DFT results

Q: What does rev-vdW-DF2 give for the reaction of adsorbed Cp with adsorbed atomic O to form adsorbed cyclo[CCHCHCHCH] and adsorbed OH on Ru(10-11) (remark: not checked against measurements)?
A: The reaction energy (each species adsorbed separately) is 0.60 eV.

Q: What does HSE06-D3(BJ)//r2SCAN+rVV10 with a ωB97M-V cluster correction give for the etch step (*Si)SiF3 + *Ge-F → *Si + *Ge + SiF4(g) (SiF4 leaving, with a neighbour's F; once the site has reacted with 2 F2; Ge in place of one of the site's Si neighbours) on F-terminated Si(100)-(2×1), one F per dimer atom (A = 1.18 nm² per surface cell) (remark: not checked against measurements)?
A: The reaction energy (to the adsorbed products, before desorption) is -0.14 eV.

Q: What does r2SCAN+rVV10//rev-vdW-DF2 give for the reaction Al(CH3CH(CH2)CH3)2(dmap)* → Al(CH3CH(CH2)CH3)(dmap)* + CH3CH(CH2)CH3* on Al-terminated θ-CuAl2(001) (dmap: 1-dimethylamino-2-propoxide) (remark: this method puts whole depositions too far uphill)?
A: The reaction energy (each species adsorbed separately) is -0.38 eV.

Q: What does rev-vdW-DF2 give for the dissociation step *CH3C(O)CC(CH3)O → *CH3C(C)O + *CH3CO on the (111) facet of Ir (remark: not checked against measurements)?
A: The reaction energy (each species adsorbed separately) is -0.19 eV.